First-principles data

| compound | space group | system | theory | remark | acceptor CTL w.r.t. VBM [eV] | depth of the defect's deepest level from the nearer band edge [eV] |
|---|---|---|---|---|---|---|
| Pb2SbI | #166 | point defect C_i | a hydrogen-like model (on r²SCAN+rVV10's band mass) | a hydrogen-like estimate | 0.00 | 0.00 |
| diamond-cubic Ge | Fd-3m | Ti on Ge's site | r²SCAN, against HSE06's band edges | - | 0.69 | 0.08 |
| Al2SiTe | #122 | point defect F_i | a hydrogen-like model (on r²SCAN's band mass) | a hydrogen-like estimate | 0.04 | 0.04 |
| CdI2-type silicon disulfide | - | point defect N_S | r²SCAN+rVV10, against HSE06's band edges | - | 1.07 | 1.07 |